DFT results

1. Pd-Au-Al compound Pd₂Au₈Al in C2/m, (100) slab, slab thickness = 13.8 Å: r2SCAN mean distance to the nearest neighbour 2.741 Å, distance between the film's outermost nuclei 12.64 Å, shortest distance between two atoms 2.621 Å